Simulation summary

Zr₄P₅Se₃ (P4mm, No. 99) by the RPA on formation and cohesion (on r²SCAN's orbitals) (remark: from hcp Zr) → E_f (RPA) -1.20 eV/atom